[DFT-HSE06] (11-20)-oriented InAl3As2Sb2 surface [P3m1, trigonal], 4.2 Å film: ionization potential (IP) = 5.80 eV
[DFT-HSE06] (110)-oriented Ag2PdSnF8 surface [P-1, triclinic], 11.2 Å film: ionization potential (IP) = 7.83 eV
[DFT-PBEsol] (11-20)-oriented wurtzite InBi surface, 9.5 Å film: ionization potential (IP) = 4.38 eV
[HSEsol] YSI, Se substituting for S in a sheet, 1 in 12: ionization potential (IP) = 7.29 eV
[HSE12s] Mg2NF [I41/amd], (001) surface, 7.5 Å film: ionization potential (IP) = 4.60 eV
[vdW-DF2] (100)-oriented Al5PAsSb3 surface [Imm2, orthorhombic], 8.4 Å film: ionization potential (IP) = 4.87 eV
[DFT-r2SCAN] Ca2PbBr6, 2D sheet: ionization potential (IP) = 7.36 eV
[rVV10] (11-20)-oriented Mg2Pb3S3Se2 surface [R3m, rhombohedral], 8.1 Å film (remark: doubtful: the cells may differ in a second way, such as a distortion that only some of them made, so their differences needn't come from the stated change): ionization potential (IP) = 5.18 eV
[HISS] HgSe [Pnma, orthorhombic], 2D sheet, 2 layers: ionization potential (IP) = 5.79 eV [experiment: HgSe (F-43m): ionisation energy = 5.8 eV (photoelectric threshold)]
[DFT-r2SCAN] (110)-oriented Ag2Cu3F8 surface [C2/m, monoclinic], 10.2 Å film: ionization potential (IP) = 6.71 eV
[r2SCAN+D3(BJ)] HfPtS3Se, 2D sheet (remark: doubtful): ionization potential (IP) = 6.40 eV
[mTASK] (010)-oriented RbHg2InTe4 surface [I222, orthorhombic], 8.8 Å film: ionization potential (IP) = 5.78 eV
[sX-LDA] (100)-oriented Cd2ZnSeTe2 surface [Cmc2_1, orthorhombic], 19.8 Å film: ionization potential (IP) = 6.00 eV
[DFT-r2SCAN] CuC4N2H4Cl2, Zn_Cu in a sheet, 1 in 4: ionization potential (IP) = 5.92 eV
[DFT (LDA)] (100)-oriented ZnO surface [Pnma, orthorhombic], 19.8 Å film: ionization potential (IP) = 6.14 eV [experiment: ZnO (P63mc): ionisation energy = 7.7 eV (hole-blocking layer, quoted as HOMO level)]
[TM] (010)-oriented CsLiCd3O4 surface [Cm, monoclinic], 3.7 Å film: ionization potential (IP) = 3.33 eV
[DFT-r2SCAN] NiO2, N_O in a sheet, 1 in 24 (remark: doubtful): ionization potential (IP) = 8.55 eV
[MGGAC] (010)-oriented PdSeI2 surface [P-1, triclinic], 12.7 Å film: ionization potential (IP) = 5.98 eV
[HISS+SOC] Bi2OS2 [C2/m, monoclinic], 2D sheet, 2 layers: ionization potential (IP) = 6.05 eV
[DFT-HSE06] (010)-oriented CdZn4S3Te2 surface [Imm2, orthorhombic], 8.1 Å film: ionization potential (IP) = 5.37 eV
[HSE12] LiCaSb [Pnma], (001) surface, 12.3 Å film: ionization potential (IP) = 3.05 eV
[DFT-r2SCAN] (11-20)-oriented Ba2AuP surface [R-3m, rhombohedral], 18.5 Å film: ionization potential (IP) = 3.24 eV
[r2SCAN+SOC] (110)-oriented CaYAuGe surface [F-43m, cubic], 5.0 Å film: ionization potential (IP) = 3.32 eV
[DFT (LDA)] (010)-oriented CsNa2F3 surface [Immm, orthorhombic], 11.4 Å film: ionization potential (IP) = 6.19 eV
[HISS+SOC] (001)-oriented Lu2Te3 surface [Fddd, orthorhombic], 18.9 Å film: ionization potential (IP) = 5.24 eV
[HSE12s] Bi2Te2Se [P21/m], (010) surface, 8.7 Å film (remark: doubtful: the cells may differ in a second way, such as a distortion that only some of them made, so their differences needn't come from the stated change): ionization potential (IP) = 5.80 eV
[vdW-DF3-opt1] (100)-oriented BaZnOS surface [Pca2_1, orthorhombic], 9.4 Å film: ionization potential (IP) = 4.50 eV
[DFT-PBEsol] In3Al2Sb5 [R3m], (11-20) surface, 4.5 Å film: ionization potential (IP) = 4.96 eV
[DFT-PBEsol] (11-20)-oriented InSiO3 surface [P-31m, trigonal], 9.5 Å film: ionization potential (IP) = 7.20 eV
[DFT-PBEsol] In3Te2, (11-20) film, about 9 Å thick, with Sc for the outermost In: ionization potential (IP) = 4.17 eV
[HSE06+D3(BJ)] HfTiSSe3 [Pm, monoclinic], 2D sheet, 1 layer (remark: doubtful: this k-mesh is coarse for a metal): ionization potential (IP) = 5.88 eV
[DFT-PBEsol] Ga3Al2As4Sb [Cm], (010) surface, 8.2 Å film: ionization potential (IP) = 5.01 eV